At the ωB97X-D3(BJ) level, gaseous V(SiH3)3⁻ (quartet, anion of: tris(silyl)vanadium) shows a shortest V-Si distance (center to ligand) of 2.555 Å, a longest V-Si distance (center to ligand) of 2.644 Å, a smallest Si-V-Si angle of 99 degrees and a largest Si-V-Si angle of 156 degrees.